Relaxed structures from a DFT study of ZrO2 (Pca21); polar orthorhombic structure, axes b < c < a, in shear on (001) along [100]

They can include metastable forms, forms that only their symmetry keeps from distorting, and reference structures, such as a clean host or a free molecule. Many lattices were held, and may come from another functional.

The crystal (ZrO2), relaxed in r2SCAN with its shear strain held at 1.4% and its other strains free:
{"group": "Pc", "cell": {"a": 5.099, "b": 5.073, "c": 5.287, "beta": 90.8}, "sites": [["O", "2a", 0.3925, 0.0678, 0.135], ["O", "2a", 0.4996, 0.4639, 0.7698], ["O", "2a", 0.8928, 0.0675, 0.3665], ["O", "2a", 0.9996, 0.4637, 0.7286], ["Zr", "2a", 0.2512, 0.2674, 0.4695], ["Zr", "2a", 0.7503, 0.2655, 0.0306]]}

The crystal (ZrO2), relaxed in r2SCAN with its shear strain held at 3.5% and its other strains free:
{"group": "Pc", "cell": {"a": 5.105, "b": 5.074, "c": 5.29, "beta": 92.0}, "sites": [["O", "2a", 0.3936, 0.0667, 0.1373], ["O", "2a", 0.499, 0.465, 0.7699], ["O", "2a", 0.8945, 0.0659, 0.3668], ["O", "2a", 0.999, 0.4647, 0.7259], ["Zr", "2a", 0.2512, 0.2686, 0.4696], ["Zr", "2a", 0.7487, 0.2635, 0.0305]]}

The crystal (ZrO2), relaxed in r2SCAN with its shear strain held at 7% and its other strains free:
{"group": "Pc", "cell": {"a": 5.127, "b": 5.082, "c": 5.312, "beta": 93.99}, "sites": [["O", "2a", 0.402, 0.0576, 0.148], ["O", "2a", 0.4955, 0.4694, 0.7739], ["O", "2a", 0.903, 0.0582, 0.3648], ["O", "2a", 0.9962, 0.473, 0.7127], ["Zr", "2a", 0.2485, 0.2719, 0.4705], ["Zr", "2a", 0.7408, 0.2553, 0.03]]}

The crystal (ZrO2), relaxed in r2SCAN with its shear strain held at 5.25% and its other strains free:
{"group": "Pc", "cell": {"a": 5.114, "b": 5.076, "c": 5.296, "beta": 93.0}, "sites": [["O", "2a", 0.3961, 0.4358, 0.6405], ["O", "2a", 0.4979, 0.0334, 0.271], ["O", "2a", 0.8972, 0.4365, 0.8664], ["O", "2a", 0.998, 0.0331, 0.2217], ["Zr", "2a", 0.2505, 0.2302, 0.9699], ["Zr", "2a", 0.7463, 0.2392, 0.5304]]}

The crystal (ZrO2), relaxed in r2SCAN with its shear strain held at 6.12% and its other strains free:
{"group": "Pc", "cell": {"a": 5.12, "b": 5.078, "c": 5.301, "beta": 93.49}, "sites": [["O", "2a", 0.3982, 0.0621, 0.1431], ["O", "2a", 0.4969, 0.4677, 0.7719], ["O", "2a", 0.8993, 0.0616, 0.3659], ["O", "2a", 0.9972, 0.4687, 0.7187], ["Zr", "2a", 0.2499, 0.2706, 0.4701], ["Zr", "2a", 0.7445, 0.2589, 0.0303]]}

The crystal (ZrO2), relaxed in r2SCAN with its shear strain held at 6.53% and its other strains free:
{"group": "Pc", "cell": {"a": 5.123, "b": 5.079, "c": 5.305, "beta": 93.73}, "sites": [["O", "2a", 0.3994, 0.0606, 0.1447], ["O", "2a", 0.4966, 0.4684, 0.7725], ["O", "2a", 0.9005, 0.0605, 0.3656], ["O", "2a", 0.997, 0.4702, 0.7166], ["Zr", "2a", 0.2495, 0.2711, 0.4703], ["Zr", "2a", 0.7431, 0.2576, 0.0303]]}

The crystal (ZrO2), relaxed in PBEsol with its shear strain held at 1.4% and its other strains free:
{"group": "Pc", "cell": {"a": 5.073, "b": 5.052, "c": 5.258, "beta": 90.8}, "sites": [["O", "2a", 0.3911, 0.07, 0.1337], ["O", "2a", 0.4996, 0.4624, 0.7675], ["O", "2a", 0.8915, 0.0696, 0.3676], ["O", "2a", 0.9995, 0.4616, 0.7312], ["Zr", "2a", 0.2526, 0.2679, 0.4687], ["Zr", "2a", 0.7518, 0.2664, 0.0313]]}

The crystal (ZrO2), relaxed in PBEsol with its shear strain held at 3.5% and its other strains free:
{"group": "Pc", "cell": {"a": 5.079, "b": 5.053, "c": 5.26, "beta": 92.0}, "sites": [["O", "2a", 0.3923, 0.0689, 0.136], ["O", "2a", 0.4989, 0.4638, 0.7676], ["O", "2a", 0.8933, 0.068, 0.3677], ["O", "2a", 0.9987, 0.4622, 0.7288], ["Zr", "2a", 0.2525, 0.269, 0.4688], ["Zr", "2a", 0.7503, 0.2645, 0.0311]]}

The crystal (ZrO2), relaxed in PBEsol with its shear strain held at 5.25% and its other strains free:
{"group": "Pc", "cell": {"a": 5.088, "b": 5.055, "c": 5.263, "beta": 93.0}, "sites": [["O", "2a", 0.3943, 0.067, 0.1386], ["O", "2a", 0.4979, 0.4654, 0.7682], ["O", "2a", 0.8955, 0.066, 0.3674], ["O", "2a", 0.9977, 0.4634, 0.726], ["Zr", "2a", 0.2521, 0.2699, 0.469], ["Zr", "2a", 0.7485, 0.2625, 0.0308]]}

The crystal (ZrO2), relaxed in PBEsol with its shear strain held at 6.12% and its other strains free:
{"group": "Pc", "cell": {"a": 5.094, "b": 5.057, "c": 5.266, "beta": 93.49}, "sites": [["O", "2a", 0.3959, 0.0655, 0.1407], ["O", "2a", 0.4972, 0.4665, 0.7688], ["O", "2a", 0.8972, 0.0645, 0.3669], ["O", "2a", 0.997, 0.4645, 0.7238], ["Zr", "2a", 0.2516, 0.2705, 0.4693], ["Zr", "2a", 0.7471, 0.2611, 0.0306]]}

The crystal (ZrO2), relaxed in PBEsol with its shear strain held at 7.88% and its other strains free:
{"group": "Pc", "cell": {"a": 5.109, "b": 5.063, "c": 5.28, "beta": 94.49}, "sites": [["O", "2a", 0.4025, 0.0579, 0.1491], ["O", "2a", 0.4947, 0.47, 0.7718], ["O", "2a", 0.9036, 0.0588, 0.3649], ["O", "2a", 0.9949, 0.471, 0.7142], ["Zr", "2a", 0.2493, 0.2728, 0.47], ["Zr", "2a", 0.741, 0.2551, 0.0299]]}

The crystal (ZrO2), relaxed in PBEsol with its shear strain held at 7% and its other strains free:
{"group": "Pc", "cell": {"a": 5.1, "b": 5.059, "c": 5.27, "beta": 93.99}, "sites": [["O", "2a", 0.3983, 0.0629, 0.1437], ["O", "2a", 0.4962, 0.4679, 0.7699], ["O", "2a", 0.8997, 0.0624, 0.3662], ["O", "2a", 0.9961, 0.4667, 0.7204], ["Zr", "2a", 0.2509, 0.2714, 0.4695], ["Zr", "2a", 0.7449, 0.2589, 0.0303]]}

The crystal (ZrO2), relaxed in RPBE with its shear strain held at 1.4% and its other strains free:
{"group": "Pc", "cell": {"a": 5.167, "b": 5.13, "c": 5.389, "beta": 90.8}, "sites": [["O", "2a", 0.3987, 0.0599, 0.1386], ["O", "2a", 0.4973, 0.4692, 0.7805], ["O", "2a", 0.8989, 0.0599, 0.3637], ["O", "2a", 0.9978, 0.4711, 0.7165], ["Zr", "2a", 0.2475, 0.2662, 0.4699], ["Zr", "2a", 0.7457, 0.2623, 0.0309]]}

The crystal (ZrO2), relaxed in RPBE with its shear strain held at 3.5% and its other strains free:
{"group": "Pc", "cell": {"a": 5.175, "b": 5.132, "c": 5.419, "beta": 92.0}, "sites": [["O", "2a", 0.4013, 0.0553, 0.1438], ["O", "2a", 0.4972, 0.4707, 0.7832], ["O", "2a", 0.902, 0.0561, 0.3648], ["O", "2a", 0.999, 0.4787, 0.7059], ["Zr", "2a", 0.2462, 0.2691, 0.4699], ["Zr", "2a", 0.7403, 0.2564, 0.0324]]}

The crystal (ZrO2), relaxed in RPBE with its shear strain held at 2.45% and its other strains free:
{"group": "Pc", "cell": {"a": 5.17, "b": 5.131, "c": 5.399, "beta": 91.4}, "sites": [["O", "2a", 0.3997, 0.0583, 0.1405], ["O", "2a", 0.4972, 0.4697, 0.7813], ["O", "2a", 0.9002, 0.0584, 0.3642], ["O", "2a", 0.9981, 0.4737, 0.7126], ["Zr", "2a", 0.2471, 0.2675, 0.47], ["Zr", "2a", 0.7438, 0.2599, 0.0314]]}

The crystal (ZrO2), relaxed in RPBE with its shear strain held at 2.98% and its other strains free:
{"group": "Pc", "cell": {"a": 5.172, "b": 5.132, "c": 5.406, "beta": 91.71}, "sites": [["O", "2a", 0.4005, 0.4428, 0.6418], ["O", "2a", 0.497, 0.0299, 0.2819], ["O", "2a", 0.9011, 0.4426, 0.8644], ["O", "2a", 0.9982, 0.0245, 0.2101], ["Zr", "2a", 0.2468, 0.2318, 0.9701], ["Zr", "2a", 0.7424, 0.2415, 0.5316]]}
